First-principles data

## Ag2CdSnS4 (I-42m), interstitial H
r²SCAN+rVV10 with HSE06 band edges results
transition level above valence band (+1/-1): 1.17 eV
transition level below conduction band (+1/-1): 0.14 eV

## Ga7AlO12 (P-1), (001) surface, ending in O over 2 Ga, O and O, from the bulk band edges
DFT (r2SCAN) results
ionization potential: 7.46 eV

## CdAsP (#24), (011) face, half a layer of Cd termination above As
DFT (r2SCAN) results
surface energy: 0.70 J/m2

## Li3AlN2 (lithium aluminum nitride) (#206), Tm substituting for Li, in the growth that favours it most
r²SCAN with HSE06 band edges results
remark: further charges may be stable
formation energy with Fermi level at valence band top (charge +2): -1.42 eV

## gray antimony (Sb), phosphorus dissolved at low concentration
r²SCAN+rVV10 results
remark: it replaces Sb
heat of solution from its element: 0.45 eV
heat of solution at saturation: 0.45 eV
change of volume: -12.2 Å³ per solute atom

## intermetallic Co2FeGa (#225), neutral Fe vacancy, Fe-rich
DFT (r2SCAN) results
remark: ends as Co on Fe's site beside a vacancy of Co
unrelaxed formation energy: 3.16 eV
change of net moment: 0.0 μB

## intermetallic Ba2ZnBi2 (#72), Bi vacancy
DD-RSH-CAM results
remark: further charges may be stable
transition level above valence band (+1/0): 0.56 eV
transition level below conduction band (+1/0): 0.02 eV

## CaMgSe2 (R-3m), Mg vacancy
r²SCAN with HSE06 band edges results
transition level above valence band (-1/-2): 0.57 eV
transition level below conduction band (-1/-2): 2.79 eV